1. trigonal cesium silver cobalt chloride (Cs2AgCoCl6) (P-3m1): HSE06 unit-cell parameter a 7.272 Å, lattice parameter c 6.699 Å, crystallographic density Dx 3.493 g/cm3, mean nearest-neighbor separation 2.583 Å, average Cl nearest-neighbor distance 2.273 Å
2. SC16 GaAs, substitutional Cu impurity at the Ga site (CuGa), 1 out of 32: r²SCAN unit-cell parameter a 6.944 Å, mean dopant-site bond length (CN = 4) 2.410 Å, relative change in volume per atom -0.769 %
3. tetragonal intermetallic Hf3TaRu4 (P4/mmm), substitutional Zr impurity at the Hf site (ZrHf) (site 2 of 2), 1 out of 12: r²SCAN unit-cell parameter a 3.212 Å, lattice parameter c 12.85 Å, mean dopant-site bond length (CN = 8) 2.806 Å, relative change in volume per atom 0.171 %
4. tetragonal mercury zinc telluride (HgZn2Te3) (I-4m2): HSE06 unit-cell parameter a 4.433 Å, lattice parameter c 18.91 Å, crystallographic density Dx 6.381 g/cm3, mean nearest-neighbor separation 2.695 Å, minimum interatomic distance 2.669 Å
5. trigonal magnesium niobium oxide (Mg3Nb6O11) (P-3m1), substitutional Pb impurity at the Nb site (PbNb), 1 out of 12: r²SCAN unit-cell parameter a 6.092 Å, lattice parameter c 7.526 Å, mean dopant-site bond length (CN = 5) 2.357 Å, relative change in volume per atom 1.942 %
6. τ-AlMn, substitutional Cd impurity at the Al site (CdAl), 1 out of 16: r²SCAN unit-cell parameter a 2.725 Å, lattice parameter c 3.711 Å, mean dopant-site bond length (CN = 12) 2.739 Å
7. Ba2TiSnO6 (Fm-3m), Al substituting for Sn, 1 in 4: PBEsol unit-cell parameter a 8.058 Å, mean dopant-site bond length (CN = 6) 2.006 Å, relative change in volume per atom -1.688 %
8. cubic lutetium copper oxide (LuCu6O8) (Fm-3m), substitutional Ag impurity at the Cu site (AgCu), 8.33% Ag doping: r²SCAN unit-cell parameter a 9.235 Å, mean dopant-site bond length (CN = 4) 2.119 Å, relative change in volume per atom 2.029 %
9. hexagonal intermetallic BaAu4In6 (P-6m2), substitutional Pb impurity at the In site (PbIn) (11-fold site), 1 out of 18: r²SCAN unit-cell parameter a 8.240 Å, lattice parameter c 4.455 Å, mean dopant-site bond length (CN = 11) 3.204 Å, relative change in volume per atom 1.233 %
10. NaLiZnTe2 (P3m1): HSE06 unit-cell parameter a 4.470 Å, lattice parameter c 7.645 Å, crystallographic density Dx 4.399 g/cm3, mean nearest-neighbor separation 2.772 Å, minimum interatomic distance 2.634 Å
11. monoclinic intermetallic Ba2Cu4Zn5 (C2/m): r²SCAN unit-cell parameter a 12.97 Å, cell length b 5.490 Å, lattice parameter c 7.860 Å, β (conventional cell) 127.3 degrees
12. orthorhombic intermetallic FeCo6Ni2 (Immm): r²SCAN unit-cell parameter a 2.451 Å, cell length b 7.335 Å, lattice parameter c 10.86 Å, crystallographic density Dx 8.958 g/cm3, mean nearest-neighbor separation 2.429 Å, minimum interatomic distance 2.415 Å
13. Y2SiS (I41/amd), Cl substituting for S, 6.25% Cl: r²SCAN unit-cell parameter a 5.706 Å, lattice parameter c 11.47 Å, mean dopant-site bond length (CN = 6) 2.943 Å, relative change in volume per atom 0.221 %
14. trigonal intermetallic TiCuAl3 (P3m1): r²SCAN unit-cell parameter a 4.166 Å, lattice parameter c 5.453 Å, crystallographic density Dx 3.897 g/cm3, mean nearest-neighbor separation 2.570 Å, average distance d_avg from Cu to the 11 nearest atoms 2.672 Å
15. YRh2NiB (P2/m): PBEsol unit-cell parameter a 3.957 Å, cell length b 4.152 Å, lattice parameter c 4.152 Å
16. monoclinic intermetallic Au3Ag7 (C2/m): r²SCAN unit-cell parameter a 14.76 Å, cell length b 4.093 Å, lattice parameter c 5.856 Å, crystallographic density Dx 12.89 g/cm3, mean nearest-neighbor separation 2.891 Å, β (conventional cell) 101.4 degrees
17. PtPd8Sn2, (001) film, about 12 Å thick (on the ordered crystal's own axes): PBEsol unit-cell parameter a 4.078 Å, cell length b 7.314 Å, mean nearest-neighbor separation 2.667 Å, z_max − z_min of the atomic positions 10.13 Å
18. WPt14Pd (P4/mmm), Ag substituting for Pt (site 1 of 5), 1 in 28: r²SCAN unit-cell parameter a 5.583 Å, lattice parameter c 7.846 Å, mean dopant-site bond length (CN = 12) 2.809 Å, relative change in volume per atom 0.254 %
19. tetragonal intermetallic Sc2ZrPd3 (P4/mmm): r²SCAN unit-cell parameter a 3.253 Å, lattice parameter c 10.21 Å
20. rhombohedral intermetallic Fe5Co3 (R-3m), substitutional Zn impurity at the Fe site (ZnFe) (next to 5 Co and 3 Fe), 1 out of 20: r²SCAN unit-cell parameter a 4.015 Å, lattice parameter c 19.67 Å, mean dopant-site bond length (CN = 8) 2.491 Å, relative change in volume per atom 0.380 %
21. orthorhombic calcium lanthanum germanide (Ca3LaGe2) (Pmc21): r²SCAN unit-cell parameter a 4.812 Å, cell length b 9.185 Å, lattice parameter c 7.732 Å, crystallographic density Dx 3.930 g/cm3, mean nearest-neighbor separation 3.048 Å, minimum interatomic distance 2.970 Å
22. scheelite-type MoCaO4, substitutional Lu impurity at the Ca site (LuCa), 25% Lu doping: r²SCAN unit-cell parameter a 5.185 Å, lattice parameter c 11.23 Å, mean dopant-site bond length (CN = 8) 2.335 Å, relative change in volume per atom -2.849 %
23. Hf15TiIr8 (R-3m): r²SCAN unit-cell parameter a 8.611 Å, lattice parameter c 21.65 Å
24. rhombohedral rubidium indium bismuth bromide (Rb2InBiBr6) (R3), substitutional Ba impurity at the Rb site (BaRb) (site 1 of 2), 1 out of 6: r²SCAN unit-cell parameter a 8.133 Å, lattice parameter c 21.30 Å, mean dopant-site bond length (CN = 6) 3.271 Å, relative change in volume per atom 1.157 %